Simulation summary

bare Ir(111) following chlorine adsorption, 3.9 × 10¹⁴ cm⁻² Cl added, reaction Cl(g) → Cl(surface), 0.76 nm² supercell by RPBE//r2SCAN+rVV10 (remark: r2SCAN+rVV10 missed its lab check) -> average ΔE of reaction over the coverage range from zero to the present coverage -2.47 eV
bare Cu(111) following sulfur adsorption, 4.6 × 10¹⁴ cm⁻² S added, reaction H2S(g) → S(surface) + H2(g), 0.66 nm² supercell by rev-vdW-DF2//r2SCAN+rVV10 (remark: r2SCAN+rVV10 missed its lab check) -> average ΔE of reaction over the coverage range from zero to the present coverage -1.21 eV
bixbyite-type In₂O₃(111) with 10.1 HCl per nm² adsorbed on the clean surface, reaction HCl(g) → HCl(surface, split or whole), 1.78 nm² supercell by r2SCAN+rVV10 (remark: not checked against measurements; a rebuilt layer, which a real surface needn't reach) -> average ΔE of reaction over the coverage range from zero to the present coverage -1.37 eV, mean energy of reaction for raising the coverage from 6.8 per nm² to this value -0.85 eV
hydroxylated wz-ZnO(0001) with a bridging OH density of 5.6 nm⁻², after 1.8 nm⁻² of the OH were replaced by F, reaction OH(surface) + 1/2 F2(g) → F(surface) + 1/2 O2(g) + 1/2 H2(g), 1.08 nm² supercell by r2SCAN+rVV10 (remark: not checked against measurements; the polar slab has an unscreened field) -> average ΔE of reaction over the coverage range from zero to the present coverage -0.81 eV